Calculated properties

Within PBEsol, TiTa4VC4 in C2/m (+2% biaxial strain in the (001) plane) is found to have an electronic density of states near the Fermi level (within about 0.2 eV) of 0.282 states/eV per atom, a total energy per atom referenced to zero strain of 15.99 meV atom⁻¹ and an average in-plane normal stress (+ tensile, − compressive) of 10.49 GPa.